Calculations on a freestanding sheet of PtTiSeS2Te with PET-MAD-S 1.6 (machine-learned potential) yield an E_mix (reference: TiPtSe3Te and TiPtS3Te sheets of the same type) of -17.20 meV atom⁻¹.